Computed values

F hopping along the Rh/TiN coincidence interface (Rh(111) ∥ TiN(111), N-terminated) (coincidence-site match of 16:13 surface cells, θ = 13.9°, TiN strain -0.4%, -0.4%) was studied in DFT (r2SCAN) (remark: this method missed its lab check; an idealized interface; metastable, as the host can rebuild around the defect; some host atoms leave their sites in the lowest form), where its E_segr vs the solute in its ground-state site in bulk Rh (<0 = bound) equals -1.79 eV.
The As_Si-Be_Si associate in 4H-silicon carbide (4H polytype, charge 0, spin 1/2, on the hexagonal site of Si and the quasi-cubic site of Si, about C1 symmetry, nucleus: Si with 4 C at 1.86 to 1.90 Å, 1.86 Å from the atom with the most spin, the 3rd highest in isotropic coupling's size of 3 such) was studied in PBEsol on HSE06 geometries (remark: the isotropic part lacks core polarization), where its ²⁹Si isotropic hyperfine coupling constant equals 16.4 MHz and its anisotropic part b of the silicon-29 hyperfine interaction (where A∥ = a + 2b) equals 0.13 MHz.